ωB97X-D3(BJ) predicts that gaseous Sn(NH2)3 (name: triamidotin) has a zero-point vibrational energy (ZPVE) of 2.061 eV.
optB88-vdW//r²SCAN+rVV10 gives HfCl4 adsorbed on a full inhibitor layer of butyltrihydroxysilane (bound by Si(nBu)(OH)3 + NH2* → SiC4H11O3* + NH3; 3.4 per nm²) on amorphous Si3N4 with 4.3 NH2 and 4.3 NH per nm² (1.16 nm² cell) (remark: not checked against measurements; includes a rearrangement of the surface; it binds more strongly between the inhibitors; one patch of a glass that a learned potential made; the slab has a lower form) a molecular ΔE_ads (negative for binding) of -1.03 eV.
harmonic transition-state theory on optB88-vdW//rev-vdW-DF2 predicts that the surface reaction Al(Me-amd)Cl₂(ads) → Al(Me-amd)Cl(ads) + Cl(ads) on RhAl(110) with Al/Rh termination (Me-amd: N,N'-dimethylacetamidinate) (remark: the same calculation in rev-vdW-DF2 missed its lab check on barriers) has a log10 of the forward rate coefficient in s⁻¹ at 200 °C of 12.2, a log10 of the forward rate coefficient in s⁻¹ at 300 °C of 12.4, a log10 of the forward rate coefficient in s⁻¹ at 400 °C of 12.5, a 300 °C reverse rate constant per site at unit coverages, log10(k/s⁻¹) of 9.8 and a log10 γ at 300 °C, γ = reaction probability per gas-surface collision of 0.0.
ωB97X-D3(BJ) gives gaseous SiMe(NH2) (name: amido(methyl)silicon) an interatomic distance d(Si-C) of 1.904 Å, an interatomic distance d(Si-N) of 1.711 Å and an angle subtended at Si by C and N of 99 deg.
r²SCAN+rVV10 gives N₂O on a suspended single layer of MoS₂ (0.72 intact molecules per nm²) a net QTAIM charge of the adsorbate of -0.01 e and a vacuum-level change caused by the adsorbate of -0.02 eV.
ωB97M-V//ωB97X-D3(BJ) predicts that the EI fragmentation Ni(CO)₃ + e⁻ → [CO]⁺ + Ni(CO)₂ + 2e⁻ (gas phase) (remark: not checked against measurements) has a thermodynamic energy threshold E_thr at 0 K of 15.49 eV.
ωB97M-V/SMD//B3LYP-D4 with no outer waters gives aqueous-phase [WO₂(C₂H₃O₂)(OH)₂(H₂O)]− (distorted octahedral, singlet, ligand bound by 1 carboxyl O; ligand, in any protonation state: acetate) a ligand carboxyl O–W Wiberg bond order of 0.30, a smallest W–O(oxo) WBI of 1.61, a WBI_max(W=O) of 1.62, a min. W–O(hydroxo) Wiberg bond order (WBO) of 0.72, a largest W–hydroxide Wiberg bond order of 0.73 and a Wiberg bond index between tungsten and the aqua ligand of 0.21.
RPBE on rescaled r²SCAN geometries gives a freestanding (100) thin film (t = 5.01 nm) of Cu in Fm-3m, #225 (28 monolayers) (remark: not checked against measurements) a formation energy per atom relative to the parent bulk crystal at 0 K of 0.036 eV per atom and a (E − E_bulk)/A at 0 K (A the nominal surface area) of 1.21 J/m2.
scalar-relativistic LDA gives the isolated neutral Kr–Ru diatomic system (head-on impact, CM-frame energies, lowest electronic state obtained) (remark: not checked against measurements) an apsis of the collision at 1 eV of 2.039 Å, an apsis of the collision at 3 eV of 1.875 Å, an apsis of the collision at 10 eV of 1.645 Å, an apsis of the collision at 30 eV of 1.403 Å, an apsis of the collision at 100 eV of 1.134 Å and an apsis of the collision at 300 eV of 0.897 Å.
DFT (r2SCAN) gives Ru at a substitutional site in diamond-cubic Ge (at the experimental lattice parameters, charge state 0) (remark: such values missed their lab check; one k-point can split like atoms by about 0.3 eV) an initial-state Ge 2p core-level binding-energy shift relative to the perfect crystal, averaged over 4 atoms 2.4 Å from the defect center of -0.36 eV, an initial-state Ge 2p core-level binding-energy shift relative to the perfect crystal, averaged over 12 atoms 4.0 Å from the defect center of -0.05 eV and a Ge 2p initial-state CLS (binding-energy scale, perfect-crystal reference) of one atom at a distance of 4.7 Å from the defect centre of -0.06 eV.
r²SCAN+rVV10 predicts that a freestanding (011)-oriented Hf₀.₅Zr₀.₅O₂ thin film 8 cation layers thick, cut from the ferroelectric orthorhombic Pca2_1 phase (polar along c, Hf and Zr ordered in alternate layers, positive face carrying 2 extra OH⁻ and negative face 2 extra H⁺ per 37 Å²) (remark: not checked against measurements; includes the effect of the field from its faces' net charge) has an excess normal force per unit width per face along the 5.25 Å cell edge (positive in tension) of -1.64 N/m, an excess stress per surface transverse to the 5.25 Å cell edge (positive values tensile) of 3.85 N/m and an unsigned excess shear stress τ per film face along the cell's 5.25 Å side of 0.32 N/m.
r²SCAN-D4/SMD//B3LYP-D4 predicts that acid hydrolysis of the Si–C bond in the low-k organosilicate cluster model Si(OH)₂F-CH₃ by aqueous H₃O⁺ (3 additional explicit water molecules, 1 M etchant, associative mechanism) (remark: this method missed its lab check; probably too high, as the hydronium must stay beside the bond) has a Gibbs free energy of the reactant complex relative to the separated reactants at 25 °C of 25.7 kJ mol⁻¹, a G_rel of the 1st TS (forming Si–O bond, 25 °C, zero at separated reactants) of 65.2 kJ mol⁻¹, a ΔG(INT) vs. separated reactants (adduct, 25 °C) of 63.8 kJ mol⁻¹, a free energy of the second transition state (Si–C bond breaking, 2 hydrogen transfers) with respect to the isolated reactants at 25 °C of 175.6 kJ mol⁻¹ and a ΔG of the product complex vs. separated reactants (25 °C) of -53.3 kJ mol⁻¹.
r²SCAN on r²SCAN+rVV10 geometries predicts that Si_Al at the 180° domain wall parallel to (10-10) in hexagonal wurtzite AlN (IDB* zigzag wall, q = +1, 185 Å² of wall per defect, wall kept planar as it moves) (remark: not checked against measurements) has a domain-wall propagation barrier in the absence of the defect, at equal wall area of 6.017 eV.
DFT-PBEsol gives cluster of 3 Pd atoms on W(110) (prior to any reaction with the substrate) (remark: the same calculation in r2SCAN+rVV10 missed its lab check) an energy of the heaped or upright form less the flat-lying form of 2.73 eV.
optB88-vdW//r²SCAN+rVV10 gives the reaction O-[C3H9Si]* + Ru(EtCp)2 → O-Ru(EtCp)* + [C3H9Si]EtCp (Ru(EtCp)2 = bis(ethylcyclopentadienyl)ruthenium) at a full inhibitor layer of (dimethylamino)trimethylsilane (bound by SiMe3(NMe2) + H* → SiC3H9* + C2H7N; 2.8 per nm²) on Cu2O(100) with 5.6 bridging OH per nm² (a model of copper's native oxide) (1.43 nm² cell) (remark: not checked against measurements; from a constrained structure, not a true saddle) a ΔE‡ relative to the separated reactants of 4.89 eV and an activation barrier relative to the adsorbed state of 5.80 eV.
r²SCAN-D4/SMD//B3LYP-D4 predicts that the attack of F⁻(aq) that cleaves the Y–O linkage in Y(OH)₂(H₂O)–OSi(OH)₃ (a molecular model of yttrium silicate) (plus 3 explicit H2O, etchant conc. 1 M, route beginning with attachment of the incoming group to the metal) (remark: this method missed its lab check; rough, as its top isn't a saddle; the metal has fewer neighbors than in many solids, so may react far more easily than its film; the metal may hold too few waters; ωB97M-V's barriers on metals are below measured ones; forms with a further bridge, which can be much lower, were left out) has a ΔG‡(25 °C, largest rise from reactants or any earlier minimum) of 30.3 kJ mol⁻¹ and a log₁₀(k_TST/s⁻¹) per bond (25 °C, [etchant] = 1 M) of 7.5.
PBEsol + defect scattering theory predicts that an Al-on-Ta antisite defect in Al₃Ta intermetallic in I4/mmm, #139 (D0_22 structure) (remark: not checked against measurements; only the initial slope, as a whole at.% may add far less; may not be converged with the cell's size; spin-orbit coupling would change it) has an average residual resistivity per at.% over crystal directions, dilute limit of 161 μΩ cm per at.%.
B2GP-PLYP-D3(BJ)//ωB97X-D3(BJ) gives the gas-phase dissociative electron attachment e⁻ + IrO(OH) → IrO⁻ + OH (remark: not checked against measurements) a thermodynamic energy threshold E_thr at 0 K of 2.65 eV.
HSE06 ΔSCF on r²SCAN+rVV10 geometries gives a C atom (in C2H5Zn; bonded to 2 H, C and Zn) of reacted ZnEt2 (split into C2H5Zn (on O) and C2H5 (on In)) on bare, unpassivated amorphous InGaZnO₄ (coverage = 0.86/nm2) (remark: not checked against measurements; one small patch, and a learned potential made the glass; other products may be lower) a core-level C 1s binding-energy shift (relative to C bonded to 2 H, C and Zn in gaseous ZnEt2) of -0.64 eV.
DFT (r2SCAN) gives wurtzite AlN with Mg on 12.5% of the cation sites and Ge on 12.5% of the cation sites (stress-free, one quasi-random Al36Mg6Ge6N48 cell) (remark: the same calculation in r2SCAN+rVV10 missed its lab check) an electromechanical coupling coefficient k_t² of 5.9 %.
harmonic transition-state theory on optB88-vdW//rev-vdW-DF2 gives the reaction Ru(C2H5)Cp(CO)* → RuCp(CO)* + C2H5* on Ru(10-15) (remark: the same calculation in rev-vdW-DF2 missed its lab check on barriers; the barrier may be far too high, as the path may not begin at the reactant's lowest pose) a log10 of the forward rate coefficient in s⁻¹ at 200 °C of 6.9, a log10 of the forward rate coefficient in s⁻¹ at 300 °C of 8.1, a log10 of the forward rate coefficient in s⁻¹ at 400 °C of 9.0 and a 300 °C reverse rate constant per site at unit coverages, log10(k/s⁻¹) of 2.6.
rev-vdW-DF2 predicts that the band of the antisymmetric C-H stretch of CH3 bonded to N (the higher in wavenumber of 2 such; 6 modes per cell) at the reacting site after the step O-H* + SiMe2(NMe2)2 → O-SiMe(NMe2)2* + CH4 on OH-terminated α-cristobalite SiO₂(101) with 4.9 single Si-OH groups per nm² (simulation cell of 1.6 nm²) (remark: such values missed their lab check in r2SCAN+rVV10; the product may have lower forms) has a harmonic freq. (intensity-weighted avg.) of 2979 1/cm.
ωB97M-V//ωB97X-D3(BJ) gives the gas-phase dissociation HfF2(NMe2)2⁺ → HfF2(NMe2)⁺ + NMe2 (remark: not checked against measurements) a 0 K dissociation energy of 3.09 eV.
ωB97X-D3(BJ) predicts that gaseous c-C4HF7⁺ (doublet, rearranged, cation of: heptafluorocyclobutane) has a shortest C–F distance of 1.274 Å, a shortest C-C distance of 1.543 Å and a shortest C–H distance of 1.096 Å.
HSE06 on r²SCAN geometries predicts that the γ-line for a rigid shift of 1/6[11-2] on the (111) plane of ZnTe (zinc telluride) in F-43m, #216 (glide set, electron-doped to 10×10²⁰ e⁻/cm³) (remark: not checked against measurements) has an unstable stacking fault energy γ_usf with relaxation only normal to the slip plane of 593 mJ/m² and a generalised stacking fault energy at complete slip, with relaxation restricted to the normal direction of 21.3 mJ/m².
HSE06 + Boltzmann transport with a constant mean free path predicts that ZrCo₂Si₂ (zirconium cobalt silicide) in I4/mmm, #139 (r²SCAN geometry) (remark: the same calculation in r2SCAN missed its lab check) has an ordinary Hall coefficient R0 at 295 K in a weak field parallel to a (negative for electron-like carriers) of 0.289 ×10⁻¹⁰ m³/C, a normal Hall coefficient at 295 K in a weak magnetic field parallel to c (negative for n-type conduction) of 0.111 ×10⁻¹⁰ m³/C and a directionally averaged low-field Hall coefficient R0 at T = 295 K of 0.230 ×10⁻¹⁰ m³/C.
hybrid DFT (HSE06) gives substitutional Cr on the Ga site in beta-Ga₂O₃ (charge 0, spin 3/2, on the Ga site with 6 O at a mean 2.00 Å, about Cs symmetry, nucleus: Ga with 4 O at 1.83 to 1.87 Å, 3.35 Å from the atom with the most spin, mean of 2 alike) a ⁶⁹Ga quadrupole coupling constant of 15.2 MHz, a ηQ of 0.77, a Voronoi spin population of the atom of 0.003 electrons, a s-orbital spin population in the atom's PAW sphere of 0.002 electrons and a PAW-sphere p spin population of the atom of 0.002 electrons.
rev-vdW-DF2 predicts that the reaction Mo(Cp)* → Mo(cyclo[CCHCHCHCH])* + H* on Si-terminated hexagonal MoSi2(10-11) (remark: this method puts whole depositions too far uphill) has a reaction energy with each species adsorbed separately of 0.00 eV.
B3LYP-D4/C-PCM predicts that aqueous acid attack by H₃O⁺ on cluster-modeled GaN (Ga(OH)₂(H₂O)-NHGa(OH)₂(H₂O)) with hydrolytic Ga-N bond rupture (explicit solvation by 3 extra waters, 1 molar etchant, hydrolytic mechanism) (remark: this method missed its lab check; the metal has fewer neighbors than in many solids, so may react far more easily than its film; the metal may hold too few waters; ωB97M-V's barriers on metals are below measured ones; forms with a further bridge, which can be much lower, were left out) has a ΔG at 25 °C from the lower to the upper of the two points defining the ωB97M-V barrier of 64.6 kJ mol⁻¹.
r²SCAN+rVV10 predicts that a freestanding (011)-oriented HfO₂ thin film 4 cation layers thick, cut from the ferroelectric orthorhombic Pca2_1 phase (3 adsorbed H₂O per face in a 37 Å² cell, negative face given 1 H⁺ taken from the positive face, polar direction c) (remark: not checked against measurements) has a cation interlayer distance d_1,2, counted from the positive polar face of 1.663 Å, a cation interlayer distance d_2,3, counted from the positive polar face of 1.846 Å and a cation interlayer distance d_3,4, counted from the positive polar face of 1.682 Å.
DFT (r2SCAN) gives vacant O site in a stack of non-crystalline HfO₂ between TiN(001) contacts with 5.2×10¹⁴ more O atoms per cm² (site in the amorphous HfO₂ film with 4 Hf bonds, 8.0 Å from the electrode's outermost plane at interface 2, 8.6×10¹³ cm⁻²) (remark: one site in one model; only metastable here) a charge state at the electrode Fermi level of 2 e, a defect-induced gain in Bader electrons of the electrode of 0.68 and a closest Hf-Hf approach across the vacancy of 3.43 Å.
PBEsol + transition-state theory with r²SCAN vibrations predicts that the Si vacancy on Ni/Si-terminated fluorite NiSi2(110) (ideal cut) (remark: the same calculation in r2SCAN missed its lab check on pure metals' adatoms; which defect holds an off-stoichiometry is unsure; this ideal face wouldn't be stable in equilibrium) has a log10 surface mass diffusivity δD [cm³/s], stoichiometric crystal, across [-110], 100 °C of -39.7, a log10 surface mass diffusivity δD [cm³/s], stoichiometric crystal, across [-110], 300 °C of -28.5 and a log10 surface mass diffusivity δD [cm³/s], stoichiometric crystal, across [-110], 400 °C of -25.4.